First-principles data

compound & symmetry & system & theory & remark & surface energy γ [J/m²] \\
\hline
AlGa$_3$P$_2$Sb$_2$ & P3m1, trigonal & (11$\bar{2}$0) facet, film 4.1 angstroms in thickness & r2SCAN & - & 0.43 \\
magnesium carbide Mg$_2$C$_3$ & C2/m, monoclinic & (100) facet, film 14.0 angstroms in thickness & LDA & doubtful: it includes the strain energy of another functional's geometry & 1.97 \\
intermetallic Sc$_2$MoMn & P4mm, tetragonal & (110) facet, film 4.3 angstroms in thickness & HISS & doubtful: it includes the strain energy of another functional's geometry & 1.92 \\
Bi$_2$Ti$_2$Sr$_2$OF$_2$ & I4/mmm, tetragonal & (100) facet, film 4.1 angstroms in thickness & LDA & - & 1.03 \\
PtAg2 & P2/m & (100) surface, 13.9 Å film & PET-OMat-S (machine-learned potential) & - & 0.90 \\
intermetallic AuSn$_2$ & C2/c, monoclinic & (001) facet, film 10.7 angstroms in thickness & HSE06 & doubtful: it includes the strain energy of another functional's geometry & 0.52 \\
TiW3 & Fm-3m & (110) surface, 4.4 Å film & mBEEF & doubtful: it includes the strain energy of another functional's geometry & 2.92 \\
Y$_3$GeTe$_2$ & Immm, orthorhombic & (100) facet, film 6.3 angstroms in thickness & SOGGA & doubtful: it includes the strain energy of another functional's geometry & 1.21 \\
lead hafnium oxide PbHfO$_3$ & P2$_1$/m, monoclinic & (010) facet, film 5.1 angstroms in thickness & PET-MAD-S 1.6 (machine-learned potential) & - & 1.02 \\
intermetallic SrZn$_3$ & Pmmn, orthorhombic & (100) facet, film 4.3 angstroms in thickness & HSE06 & doubtful: it includes the strain energy of another functional's geometry & 0.77 \\
CoPt2 & I4/mmm & (110) surface, 9.6 Å film & HSE03 & doubtful: it includes the strain energy of another functional's geometry & 1.97 \\
lanthanum nickel silver silicide LaNiAgSi$_2$ & P4/nmm, tetragonal & (100) facet, film 4.2 angstroms in thickness & PET-OMat-S (machine-learned potential) & - & 1.18 \\
Co5Te6 & R-3 & (10-11) surface, 5.4 Å film & LDA & doubtful: it includes the strain energy of another functional's geometry & 0.66 \\
MnFe2Ni & I4/mmm & (100) surface, 6.9 Å film & PBEsol & doubtful & 3.20 \\
copper zinc gallium selenide CuZnGaSe$_3$ & Cm, monoclinic & (010) facet, film 4.0 angstroms in thickness & PBEsol & - & 0.34 \\
intermetallic Ti$_5$Mn$_4$Cu & P4/mmm, tetragonal & (110) facet, film 4.2 angstroms in thickness & PET-OMat-S (machine-learned potential) & - & 1.99 \\